Computed values

We ran SevenNet-l3i5 (machine-learned potential) on TaNb2Mo3Al2 in C2 and found that its bulk modulus is 186 GPa.